DFT results

| Compound | Case | Theory | Isotropic hyperfine parameter a for ¹⁷O [MHz] | Anisotropic ¹⁷O hyperfine coupling constant b (A∥ = a + 2b) [MHz] | Nuclear quadrupole coupling constant of ¹⁷O [MHz] | net spin within the atom's Voronoi cell [electrons] |
|---|---|---|---|---|---|---|
| α-Al2O3 | nearest-neighbor La_{Al}–Ca_{Al} pair, charge 0, spin 1/2, about C1 symmetry, nucleus: O with 4 Al at 1.84 to 1.98 Å, 2.74 Å from the atom with the most spin | DD-PBE0 on HSE06 geometries | -3.83 | -3.47 | 2.30 | 0.018 |